Computed values

Calculations on the reaction Mo(acac)3(g) + 9 HCOOH(g) → Mo(s) + 24 CO(g) + 39/2 H2(g) (acac: acetylacetonate) with RPBE//rev-vdW-DF2 (remark: this method missed its lab check, putting depositions too far uphill) yield an electronic energy change of the reaction, ΔE of 27.70 eV, a reaction free energy at 200 °C with each gas at 1 bar of 0.07 eV, a reaction free energy at 300 °C with each gas at 1 bar of -4.60 eV and a reaction free energy at 400 °C with each gas at 1 bar of -9.28 eV. With r2SCAN+rVV10//rev-vdW-DF2, we obtain for the reaction Ru(CH3)Cp(CO)2(g) + 2 H2(g) → Ru(s) + 3 C2H4(g) + 2 CO(g) (remark: this method missed its lab check, putting depositions too far uphill) an electronic energy change of the reaction, ΔE of 2.19 eV, a reaction free energy at 200 °C with each gas at 1 bar of 0.58 eV, a reaction free energy at 300 °C with each gas at 1 bar of 0.22 eV and a reaction free energy at 400 °C with each gas at 1 bar of -0.12 eV.